Simulation summary

near-interface oxygen vacancy in the Al$_2$O$_3$/As-terminated In$_{0.5}$Ga$_{0.5}$As(001) stack, a-Al$_2$O$_3$, 5.2 Å from interface 1 = upper As-terminated In$_{0.5}$Ga$_{0.5}$As(001) surface in contact with Al$_2$O$_3$ by TASK (remark: one site in one model; a lower structure may be missing; the same calculation in HSE06 missed its lab check) → (+2/0) charge transition level above the VBM of In$_{0.5}$Ga$_{0.5}$As 0.80 eV